Simulation summary

crystal & system & method & remark & mixing energy relative to isostructural WMoSe₄ and WMoTe₄ sheets [meV/atom] \\
\hline
WMoTeSe₃ & atomically thin sheet & rev-vdW-DF2 & doubtful: it includes the strain energy of another functional's geometry & 9.329 \\